Simulation summary

the (010) orthorhombic TiTaMo3 surface (space group Fmm2, No. 42) (9.1 Å slab) was studied in r2SCAN meta-GGA, where its N(E) within ~0.2 eV of EF equals 0.937 states/eV per atom.
tetragonal Sr2TcO4 (space group I4/mmm, No. 139) was studied in HLE17, where its N(E) within ~0.2 eV of EF equals 0.368 states/eV per atom.
the (110) monoclinic ZrAg5 surface (space group C2/m, No. 12) (11.0 Å slab) was studied in SCAN+rVV10, where its N(E) within ~0.2 eV of EF equals 0.477 states/eV per atom.
The (100) surface of NpAsTe (space group P4/nmm) (8.1 Å film) was studied in r2SCAN meta-GGA (remark: doubtful: the cell isn't fully relaxed), where its N(E) within ~0.2 eV of EF equals 0.352 states/eV per atom, its electron spin polarization in an energy window around EF equals 81.14 % and its largest single-site spin moment (m_max) equals 3.702 μ_B.
Within r2SCAN meta-GGA, a slab model of the (100) surface of Mn2AlSi (~8 Å thick, indexed on the ordered crystal's axes) is found to have a N(E) within ~0.2 eV of EF of 0.334 states/eV per atom, an electron spin polarization in an energy window around EF of -50.68 % and a largest single-site spin moment (m_max) of 3.468 μ_B.
the (10-10) trigonal Ti2Co3Ga surface (space group P-3m1, No. 164) (3.5 Å slab) was studied in r2SCAN meta-GGA (remark: doubtful), where its N(E) within ~0.2 eV of EF equals 0.719 states/eV per atom, its electron spin polarization in an energy window around EF equals -16.31 % and its largest single-site spin moment (m_max) equals 1.555 μ_B.
Within r2SCAN meta-GGA, the (010) monoclinic Cs4PtO4 surface (space group C2/m, No. 12) (13.2 Å slab) is found to have a N(E) within ~0.2 eV of EF of 1.148 states/eV per atom.
Within HSE06 hybrid DFT, the (100) tetragonal HfRuPtSi2 surface (space group I-4m2, No. 119) (7.9 Å slab) is found to have a N(E) within ~0.2 eV of EF of 0.388 states/eV per atom.
Within DFT (PBEsol), tetragonal V3W2Al (space group P4/mmm, No. 123) is found to have a N(E) within ~0.2 eV of EF of 0.754 states/eV per atom, a Voigt–Reuss–Hill shear modulus of 88.28 GPa, a Young's modulus E in the Hill approximation of 232.4 GPa, a C11 of 360.5 GPa, a C12 of 159.4 GPa and a C13 of 135.8 GPa.
Within BEEF-vdW, the (110) cubic Nb2WMo surface (space group Fm-3m, No. 225) (9.0 Å slab) is found to have a N(E) within ~0.2 eV of EF of 0.924 states/eV per atom.
Within r2SCAN meta-GGA, the (110) surface of TaNbWRu (space group F-43m) (4.5 Å film) is found to have a N(E) within ~0.2 eV of EF of 1.037 states/eV per atom.
Within r2SCAN+D3(BJ)+SOC, a two-dimensional (2D) nanosheet of monoclinic Pt2Se3Te (space group Pm, No. 6) (3-layer-thick film) is found to have a N(E) within ~0.2 eV of EF of 0.185 states/eV per atom.
Within DFT (PBEsol), the (001) surface of Ni8Ga2Sb (space group C2/m) (10.9 Å film) is found to have a N(E) within ~0.2 eV of EF of 0.909 states/eV per atom.
Within mBEEF, the (010) surface of RuCrO4 (space group Cmmm) (9.6 Å film) (remark: doubtful) is found to have a N(E) within ~0.2 eV of EF of 0.383 states/eV per atom, an electron spin polarization in an energy window around EF of 60.52 % and a largest single-site spin moment (m_max) of 2.498 μ_B.
the (010) orthorhombic CoCuInBi surface (space group Pmc2_1, No. 26) (11.0 Å slab) was studied in HISS, where its N(E) within ~0.2 eV of EF equals 0.312 states/eV per atom.
Within DFT (PBEsol), VCrRuGa (space group F-43m) (remark: doubtful) is found to have a N(E) within ~0.2 eV of EF of 0.740 states/eV per atom, an average electron speed at the Fermi level of 2.143 10⁵ m/s, an electron spin polarization in an energy window around EF of -84.19 %, a Voigt–Reuss–Hill shear modulus of 92.75 GPa, a Young's modulus E in the Hill approximation of 243.3 GPa and a C11 of 296.2 GPa.